Calculated properties

r2SCAN+D4 run on Bi2 Po2 Te1 (P-3m1, No. 164) finished: mass per unit volume = 8.63 g/cm^3, energy relative to competing phases = -9 meV per atom